DFT results

Calculations on the Si<sub>2</sub>H<sub>6</sub>* + Cl* → SiH<sub>3</sub>SiH<sub>2</sub>* + HCl* step on the (111) surface of NiSi, Ni/Si-terminated and precovered with 6.9 Cl per nm² (1.16 nm² cell) with rev-vdW-DF2 (remark: not checked against measurements; the layer rearranges into a higher form than its reference, and a lower one may exist) yield a reaction energy relative to isolated adsorbed species, without coadsorbate interactions of 0.16 eV.